When InP (F-43m) is measured, the formation enthalpy is -88.7 kJ/mol, or -0.46 eV/atom (298 K). With PET-MAD-S 1.6 (machine-learned potential), we obtain for zinc blende InP a formation energy per atom of -0.37 eV/atom.
Measurements on In2O3 (Ia-3) find a formation enthalpy of -222.47 kcal/mol (298 K). Calculations on In2O3 [R3m] with LAK (remark: doubtful: it includes the strain energy of another functional's geometry) yield a formation energy per atom of -1.93 eV/atom.
With PBEsol, we obtain for BaHf3O6 [P4/mmm] (remark: doubtful: it includes the strain energy of another functional's geometry) a formation energy per atom of -2.77 eV/atom.
With PBE, we obtain for SnZnO2 [P21/m] (remark: doubtful: it includes the strain energy of another functional's geometry) a formation energy per atom of -1.18 eV/atom.